{"formula": "amorphous SiO2 surface bearing 4.1 OH groups per nm²", "case": "H2O adsorbed on a full inhibitor layer of methanesulfonic acid (bound by MeSO3H + OH* → CH3SO3* + H2O; 3.4 per nm²), 1.45 nm² supercell", "xc": "transition-state theory on ωB97M-V//r2SCAN+rVV10", "remark": "r2SCAN+rVV10 missed its lab check on layers' densities and losses; one patch of a glass that a learned potential made; the slab has a lower form", "Arrhenius activation energy for molecular desorption (250 °C) [eV]": 0.47, "common logarithm of k_des in s⁻¹ for the molecularly adsorbed species leaving intact at 150 °C": 9.7, "common logarithm of k_des in s⁻¹ for the molecularly adsorbed species leaving intact at 250 °C": 10.8, "common logarithm of k_des in s⁻¹ for the molecularly adsorbed species leaving intact at 350 °C": 11.5, "common logarithm of k_des in s⁻¹ for the molecularly adsorbed species leaving intact at 450 °C": 12.0}
{"formula": "clean TiN(100)", "case": "RuO4 adsorbed on a full inhibitor layer of 1,2,4-triazole (bound by triazole → C2H2N3* + ½ H2; 5.6 per nm²), 1.78 nm² supercell", "xc": "transition-state theory on optB88-vdW//r2SCAN+rVV10", "remark": "not checked against measurements; with estimated vibrations", "Arrhenius activation energy for molecular desorption (250 °C) [eV]": 0.42, "common logarithm of k_des in s⁻¹ for the molecularly adsorbed species leaving intact at 150 °C": 10.3, "common logarithm of k_des in s⁻¹ for the molecularly adsorbed species leaving intact at 250 °C": 11.3, "common logarithm of k_des in s⁻¹ for the molecularly adsorbed species leaving intact at 350 °C": 12.0}
{"formula": "amorphous HfO2 surface with 6.7 F atoms per nm²", "case": "butanethiol adsorbed, 1.19 nm² supercell", "xc": "transition-state theory on optB88-vdW//r2SCAN+rVV10", "remark": "not checked against measurements; includes a rearrangement of the surface; one patch of a glass that a learned potential made; the slab has a lower form", "Arrhenius activation energy for molecular desorption (250 °C) [eV]": 1.27, "common logarithm of k_des in s⁻¹ for the molecularly adsorbed species leaving intact at 150 °C": 2.9, "common logarithm of k_des in s⁻¹ for the molecularly adsorbed species leaving intact at 250 °C": 5.8, "common logarithm of k_des in s⁻¹ for the molecularly adsorbed species leaving intact at 350 °C": 7.7, "common logarithm of k_des in s⁻¹ for the molecularly adsorbed species leaving intact at 450 °C": 9.1}
{"formula": "clean W(110)", "case": "H2 adsorbed, 1.13 nm² supercell", "xc": "transition-state theory on optB88-vdW//r2SCAN+rVV10", "remark": "not checked against measurements; the adsorbed molecule has a nearly broken bond", "Arrhenius activation energy for molecular desorption (250 °C) [eV]": 0.30, "common logarithm of k_des in s⁻¹ for the molecularly adsorbed species leaving intact at 150 °C": 11.1, "common logarithm of k_des in s⁻¹ for the molecularly adsorbed species leaving intact at 250 °C": 11.8, "common logarithm of k_des in s⁻¹ for the molecularly adsorbed species leaving intact at 350 °C": 12.3, "common logarithm of k_des in s⁻¹ for the molecularly adsorbed species leaving intact at 450 °C": 12.6}
{"formula": "amorphous Al2O3 with 7.2 OH per nm²", "case": "MoO2Cl2 adsorbed on a full inhibitor layer of ethanethiol (bound by EtSH + OH* → C2H5S* + H2O; 4.5 per nm²), 1.11 nm² cell", "xc": "transition-state theory on HSE06-D3(BJ)//r2SCAN+rVV10", "remark": "not checked against measurements; one patch of a glass that a learned potential made; the slab has a lower form; with estimated vibrations", "Arrhenius activation energy for molecular desorption (400 °C) [eV]": 1.05, "common logarithm of k_des in s⁻¹ for the molecularly adsorbed species leaving intact at 250 °C": 8.7, "common logarithm of k_des in s⁻¹ for the molecularly adsorbed species leaving intact at 400 °C": 11.0, "common logarithm of k_des in s⁻¹ for the molecularly adsorbed species leaving intact at 550 °C": 12.4}
{"formula": "clean Ru(0001)", "case": "bis(cyclopentadienyl)ruthenium adsorbed on a full inhibitor layer of trimethoxy(propyl)silane (bound by Si(nPr)(OMe)3 → SiC6H15O3* + ½ H2; 1.9 per nm²), less one molecule per cell,, 1.57 nm² supercell", "xc": "transition-state theory on r2SCAN+rVV10", "remark": "not checked against measurements; it binds more strongly between the inhibitors; rates may be too high at low temperature; with estimated vibrations", "Arrhenius activation energy for molecular desorption (250 °C) [eV]": 0.93, "log10 of the desorption prefactor of the molecularly adsorbed species in s⁻¹ at 250 °C": 16.3, "common logarithm of k_des in s⁻¹ for the molecularly adsorbed species leaving intact at 150 °C": 5.2, "common logarithm of k_des in s⁻¹ for the molecularly adsorbed species leaving intact at 250 °C": 7.4, "common logarithm of k_des in s⁻¹ for the molecularly adsorbed species leaving intact at 350 °C": 8.8}
{"formula": "clean Cu(111)", "case": "HfCl4 adsorbed on a full inhibitor layer of methanesulfonic acid (bound by MeSO3H → CH3SO3* + ½ H2; 5.4 per nm²), 1.48 nm² supercell", "xc": "transition-state theory on optB88-vdW//r2SCAN+rVV10", "remark": "not checked against measurements; the reference layer relaxed to a lower form; with estimated vibrations", "Arrhenius activation energy for molecular desorption (250 °C) [eV]": 1.01, "common logarithm of k_des in s⁻¹ for the molecularly adsorbed species leaving intact at 150 °C": 3.9, "common logarithm of k_des in s⁻¹ for the molecularly adsorbed species leaving intact at 250 °C": 6.2, "common logarithm of k_des in s⁻¹ for the molecularly adsorbed species leaving intact at 350 °C": 7.8}
{"formula": "amorphous Si3N4 film surface with NH2 and NH site densities of 4.3 and 4.3 nm⁻², respectively", "case": "WCl5 adsorbed on a full inhibitor layer of acetic acid (bound by AcOH + NH2* → C2H3O2* + NH3; 4.3 per nm²), less one molecule per cell,, 1.16 nm² supercell", "xc": "transition-state theory on optB88-vdW//r2SCAN+rVV10", "remark": "not checked against measurements; one patch of a glass that a learned potential made; the slab has a lower form; with estimated vibrations", "Arrhenius activation energy for molecular desorption (400 °C) [eV]": 1.33, "common logarithm of k_des in s⁻¹ for the molecularly adsorbed species leaving intact at 250 °C": 5.3, "common logarithm of k_des in s⁻¹ for the molecularly adsorbed species leaving intact at 400 °C": 8.2, "common logarithm of k_des in s⁻¹ for the molecularly adsorbed species leaving intact at 550 °C": 10.0}
{"formula": "amorphous Ta2O5 (4.7 OH/nm²) after the reaction Mo(CO)6 → Mo(CO)5* + CO", "case": "H2 adsorbed, 1.27 nm² supercell", "xc": "transition-state theory on ωB97M-V//r2SCAN+rVV10", "remark": "not checked against measurements; one patch of a glass that a learned potential made; the slab has a lower form", "Arrhenius activation energy for molecular desorption (250 °C) [eV]": 0.09, "common logarithm of k_des in s⁻¹ for the molecularly adsorbed species leaving intact at 150 °C": 11.6, "common logarithm of k_des in s⁻¹ for the molecularly adsorbed species leaving intact at 250 °C": 11.8, "common logarithm of k_des in s⁻¹ for the molecularly adsorbed species leaving intact at 350 °C": 12.0, "common logarithm of k_des in s⁻¹ for the molecularly adsorbed species leaving intact at 450 °C": 12.0}
{"formula": "amorphous TiO2 surface bearing 4.1 OH groups per nm²", "case": "MoO2Cl2 adsorbed on a full inhibitor layer of 3-hexyne (bound by hexyne + H* → C6H11*; 2.7 per nm²), less one molecule per cell,, 1.46 nm² supercell", "xc": "transition-state theory on HSE06-D3(BJ)//r2SCAN+rVV10", "remark": "not checked against measurements; one patch of a glass that a learned potential made; with estimated vibrations", "Arrhenius activation energy for molecular desorption (400 °C) [eV]": 1.02, "common logarithm of k_des in s⁻¹ for the molecularly adsorbed species leaving intact at 250 °C": 7.7, "common logarithm of k_des in s⁻¹ for the molecularly adsorbed species leaving intact at 400 °C": 9.9, "common logarithm of k_des in s⁻¹ for the molecularly adsorbed species leaving intact at 550 °C": 11.3}
{"formula": "bare (001) face of TiSi2 in the C54 structure (Strukturbericht notation)", "case": "MoO2Cl2 adsorbed on a full inhibitor layer of aniline (bound by aniline → C6H6N* + H*; 4.5 per nm²), less one molecule per cell,, 1.57 nm² supercell", "xc": "transition-state theory on r2SCAN+rVV10", "remark": "not checked against measurements; the slab has a lower form; with estimated vibrations", "Arrhenius activation energy for molecular desorption (400 °C) [eV]": 1.01, "log10 of the desorption prefactor of the molecularly adsorbed species in s⁻¹ at 400 °C": 19.2, "common logarithm of k_des in s⁻¹ for the molecularly adsorbed species leaving intact at 250 °C": 9.5, "common logarithm of k_des in s⁻¹ for the molecularly adsorbed species leaving intact at 400 °C": 11.7, "common logarithm of k_des in s⁻¹ for the molecularly adsorbed species leaving intact at 550 °C": 13.0}
{"formula": "NH2/OH/NH-terminated amorphous Si2N2O (1.7, 3.4 and 3.4 groups/nm², respectively)", "case": "(tert-butyl)phosphine adsorbed, 1.18 nm² supercell", "xc": "transition-state theory on ωB97M-V//r2SCAN+rVV10", "remark": "not checked against measurements; one patch of a glass that a learned potential made; the slab has a lower form", "Arrhenius activation energy for molecular desorption (250 °C) [eV]": 0.46, "common logarithm of k_des in s⁻¹ for the molecularly adsorbed species leaving intact at 150 °C": 10.6, "common logarithm of k_des in s⁻¹ for the molecularly adsorbed species leaving intact at 250 °C": 11.7, "common logarithm of k_des in s⁻¹ for the molecularly adsorbed species leaving intact at 350 °C": 12.4, "common logarithm of k_des in s⁻¹ for the molecularly adsorbed species leaving intact at 450 °C": 12.8}